Formula  Case  Functional  Remark  BE(O 1s) relative to the Fermi edge with single-line experimental calibration [eV]
0.25 ML O(fcc)/Ir(111)-(2×2)  O atom (in C6H5CoO; bonded to C, and to Ir of the surface) of reacted CoCp(CO)2 (split into C6H5CoO (on Ir) and CO (on Ir)), 0.98 nm⁻² coverage  r2SCAN ΔSCF on r2SCAN+rVV10 geometries  its lab check passed, but had no case like this; other products may be lower  531.02